DFT results

| compound | symmetry | case | method | out-of-plane strain ε⊥ for the (001) orientation [%] |
|---|---|---|---|---|
| CsKRb2Li4Te4 | I4mm, no. 107 | ε_biax = +1.5% in the (001) plane | r2SCAN | -1.327 |